Simulation summary

DFT (PBEsol) run on Sc4Rh2NiGa(10-10) [R-3m], 6.5 Å film finished: surface energy per unit area = 1.69 J m-2
hybrid DFT (HSE06) run on Rb2NaRhCl6(10-10) [P-3m1], 18.0 Å film finished: surface energy per unit area = 0.10 J m-2
hybrid DFT (HSE06) run on FeCoPt2(100) [I4/mmm], 5.7 Å film (remark: doubtful: it includes the strain energy of another functional's geometry) finished: surface energy per unit area = 2.23 J m-2
DFT (r2SCAN) run on Zr8N2O3(110) [C2/m], 5.5 Å film finished: surface energy per unit area = 1.97 J m-2
hybrid DFT (HSE06) run on Ta5Pt(110) [C2/m], 12.7 Å film (remark: doubtful: it includes the strain energy of another functional's geometry) finished: surface energy per unit area = 2.98 J m-2
DFT (PBEsol) run on MgB2S4(101) [I4/m], 12.3 Å film finished: surface energy per unit area = 0.37 J m-2
PET-OMAD-S (machine-learned potential) run on Ta4Pt [I4/m], (100) surface, 7.1 Å film finished: surface energy per unit area = 2.55 J m-2
PET-MAD-S 1.6 (machine-learned potential) run on Zr4ZnSb(101) [P4/mcc], 8.6 Å film finished: surface energy per unit area = 1.52 J m-2
DFT (PBEsol) run on TiZn6(0001) [R-3m], 6.9 Å film finished: surface energy per unit area = 1.20 J m-2
PET-MAD-S 1.6 (machine-learned potential) run on Rb2PdF3Cl(110) [Amm2], 5.3 Å film finished: surface energy per unit area = 0.33 J m-2
DFT (PBEsol) run on HfPd4Zn5(101) [P4/mmm], 12.1 Å film finished: surface energy per unit area = 1.80 J m-2
DFT (PBEsol) run on Zr3Al2O(001) [P4132], 5.5 Å film finished: surface energy per unit area = 1.99 J m-2